Within PBEsol on r2SCAN geometries, amorphous AlN with one added Ru atom (q = +2, E_F = E_g/2 above the VBM, average of the lowest-energy sites of all cells) (remark: not checked against measurements; a learned potential made the glass) is found to have a solution energy (against bulk Ru) of 3.75 eV and a solution energy (against a free Ru atom) of -4.01 eV. Within harmonic transition-state theory on rev-vdW-DF2, loss of one F atom from adsorbed SiH2F to the surface, forming SiH2* and F*, on Si-terminated TiSi2 (C54) (111) (remark: this method missed its lab check on barriers) is found to have a log10 of the forward rate constant in s⁻¹ (200 °C) of 9.8, a log10 of the forward rate constant in s⁻¹ (300 °C) of 10.3, a log10 of the forward rate constant in s⁻¹ (400 °C) of 10.7 and a log10 of the backward rate constant in s⁻¹ (300 °C, per site at unit coverages) of 10.4. Within DFT (r2SCAN), an O atom (bonded to 2 In and 2 Zn; 2.65 Å from the defect) at an O vacancy holding one H (charge -1; as H on metal; the missing O was bonded to 1 In, 2 Ga and 1 Zn; nearest metals Ga at 2.0 Å, Zn at 2.0 Å, Ga at 2.2 Å, In at 2.4 Å and Zn at 3.3 Å) in InGaZnO4 in the amorphous phase (remark: such values missed their lab check; a learned potential made the glass; it may ionize in a larger cell; metals trap two of the electrons, and in HSE06 such forms are almost never as stable as charge +1) is found to have a quadrupole coupling C_Q of ¹⁷O of -2.73 MHz and a field-gradient asymmetry η of 0.72. Within r2SCAN+rVV10, the reaction H(g) → H(surface) on initially bare CoSi2(111), ending in a Si-Co-Si trilayer, after adsorbing 12.8 H per nm² (1.10 nm² cell) (remark: not checked against measurements) is found to have a mean reaction energy (from zero up to this coverage) of -2.77 eV. H2 adsorbed on amorphous Si3N4 with 4.3 NH2 and 4.3 NH per nm², carrying the product of N-H* + Mo(NMe2)4 → N-Mo(NMe2)3* + HNMe2 (1.16 nm² supercell) was studied in r2SCAN+rVV10 (remark: one patch of a glass that a learned potential made; the reference surface relaxed to a lower form; the slab has a lower form), where its change in the cell's dipole moment on adsorption (positive if its positive end points outward) equals 0.07 e Å, its zero-point correction to the adsorption energy equals 0.19 eV and its harmonic entropy of adsorption (250 °C, 1 bar) equals -132 J/(mol K). Within LAK ΔSCF on r2SCAN geometries, an O atom (of a hydroxyl; neighbours Ga at 1.86 Å (which has 5 O), In at 2.14 Å (6 O), In at 2.61 Å (4 O); H at 1.006 Å; 1.01 Å from the defect) at interstitial H (charge -1; as a hydroxyl; nearest metals Ga at 2.3 Å, In at 2.4 Å, Ga at 2.6 Å, Zn at 2.6 Å and In at 2.6 Å) in amorphous mixed oxide of indium, gallium and zinc in the atomic proportions 1:2:1 (remark: a learned potential made the glass; metals trap two of the electrons, and in HSE06 such forms are almost never as stable as charge +1; includes a lasting rearrangement of the glass; without the cell's charged background, about 0.2 eV higher per unit of positive charge) is found to have a core-level O 1s binding-energy shift (relative to its element's mean in the defect-free film) of 1.08 eV. the Si-N bond-breaking reaction in wet etching of silicon nitride by aqueous HF plus H3O⁺ (cluster model Si(NHSiH3)(OH)2-NHSiH3) (with 3 extra waters treated explicitly, 1 mol L⁻¹ preassembled etchant, via an associative path other than the lowest path identified) was studied in r2SCAN-D4/SMD//B3LYP-D4 (remark: this method missed its lab check; rough, as a constrained structure stands in for a saddle; ωB97M-V's Si-N barriers are far below those from measured etch rates), where its Gibbs energy barrier at 25 °C (largest rise from the reactants or any minimum reached first) equals 32.5 kJ/mol. Within r2SCAN+rVV10//rev-vdW-DF2, the reaction Ru(dmbd)(CO)3* + O* → Ru(CO)3* + CH3C(CH2)C(CH2)(CH3)O* on Ru(0001) precovered with 7.5 O per nm² (1.59 nm² cell, dmbd: 2,3-dimethylbutadiene) (remark: the same calculation in rev-vdW-DF2 missed its lab check on clean surfaces' barriers; the barrier may be too high, as the path starts above the reactants' lowest state; only an estimate, as no saddle converged; the clean surface's cell may differ in width; the clean surface's value is doubtful) is found to have an energy of the transition state less that on the clean surface, both relative to the gas of 2.53 eV. gaseous Ru(acac)3 (name: tris(acetylacetonato)ruthenium) was studied in ωB97M-V//ωB97X-D3(BJ), where its change in the cation's energy on relaxing from the neutral's geometry equals -0.25 eV and its change in the anion's energy on relaxing from the neutral's geometry equals -0.27 eV. A surface O atom (bonded to Zr, and to Zr of the adsorbate; accepting an H bond from O; 0.4 Å above the adsorbate-free surface's top heavy atom) beside the adsorbed product of the step O-Zr(NMe2)3* + O3 → O-Zr(NMe2)2(NMeCH2-OOOH)* (earlier: Zr(NMe2)4 binds at O-H and loses NMe2 as HNMe2) on hydroxylated (-111) face of monoclinic-phase ZrO2 bearing 4.5 bridging OH groups per square nanometer (areal coverage of 0.75 per square nanometer) was studied in HSE06 ΔSCF on r2SCAN+rVV10 geometries (remark: its lab check passed, but had no case like this; the product may have lower forms), where its core-level O 1s binding energy (from the vacuum level of the adsorbate-free surface, calibrated to one measured line) equals 534.40 eV and its core-level O 1s binding-energy shift (relative to the substrate's own line) equals -0.23 eV. Within DFT (r2SCAN), a freestanding [111]-oriented nanowire, 1.24 nm in diameter, of Ta (tantalum) (space group Im-3m) (periodic cell containing 19 atoms) (remark: magnetic here, unlike the bulk, perhaps spuriously; functionals differ widely on its moments) is found to have a largest atomic magnetic moment of 0.30 μB, a lowest atomic magnetic moment (negative if opposed to the largest) of -0.28 μB and a net sum of the atomic magnetic moments (per 19-atom cell) of 0.24 μB. Within ωB97M-V/SMD//B3LYP-D4 with no outer waters, the anation of [Ru(H2O)6]³⁺ by C3H3N2⁻ in aqueous medium to yield [Ru(C3H4N2)(OH)(H2O)4]²⁺ and H2O (ligand, in any protonation state: imidazole) (remark: this method missed its lab check; the method's mean absolute error on like measurements is 8.1 log units) is found to have a log10 of the binding constant at 25 °C of 35.3 and a standard Gibbs energy of reaction at 25 °C of -201.3 kJ/mol. Within LAK ΔSCF on r2SCAN geometries, the nearest metal to an H on metal at interstitial H (charge -1) in amorphous In-Ga-Zn oxide (In:Ga:Zn = 1:3:2) (remark: not checked against measurements; a learned potential made the glass; without the cell's charged background, about 0.2 eV higher per unit of positive charge; some sites include a lasting rearrangement of the glass; most sites probably have a lower form) is found to have a core-level In 3d binding-energy shift (relative to its element's mean in the defect-free film, lowest of 4 sites where that is In) of -0.57 eV and a core-level In 3d binding-energy shift (relative to its element's mean in the defect-free film, highest of 4 sites where that is In) of 0.21 eV. the gas-phase reaction GeCl3Br → GeCl3 + Br was studied in a collision-limit estimate on r2SCAN-D4//PBE0-D3(BJ) (remark: not checked against measurements), where its log10 of an upper bound on the high-pressure rate constant in s⁻¹ (200 °C) equals -16.1, its log10 of an upper bound on the high-pressure rate constant in s⁻¹ (300 °C) equals -10.4 and its log10 of an upper bound on the high-pressure rate constant in s⁻¹ (400 °C) equals -6.3. the aqueous cleavage of the Si-Ge bond of Si(OSiH3)(GeH3)2-GeH3 (a cluster model of SiGe under its native oxide) by water (3 further explicit waters, in pure water, direct path with no adduct) was studied in ωB97M-V/C-PCM//B3LYP-D4 (remark: this method missed its lab check), where its Gibbs energy of the reactant complex relative to the separated reactants (25 °C) equals 41.0 kJ/mol, its Gibbs energy of the first transition state relative to the separated reactants (Si-O forms, Si-Ge breaks and H transfer, 25 °C) equals 97.1 kJ/mol, its Gibbs energy of the intermediate relative to the separated reactants (with the bond broken and a new group on the center, 25 °C) equals 81.6 kJ/mol, its Gibbs energy of the second transition state relative to the separated reactants (2 H transfers, 25 °C) equals 86.8 kJ/mol and its Gibbs energy of the product complex relative to the separated reactants (25 °C) equals -53.6 kJ/mol. Within DFT (r2SCAN), polar orthorhombic (Pca21) ZrO2 with La on 3.12% of the cation sites, Al on 3.12% of the cation sites and compensating vacancies on 1.56% of the O sites (stress-free, one quasi-random Zr30LaAlO63 cell, single domain, axis 1 the long one and 3 along the polarization as counted from fluorite) (remark: not checked against measurements) is found to have a piezoelectric constant e33 of -1.53 C/m², a piezoelectric constant e31 of -1.68 C/m², a piezoelectric constant e32 of -1.98 C/m², a piezoelectric constant e15 of -0.25 C/m² and a piezoelectric constant e24 of 0.60 C/m².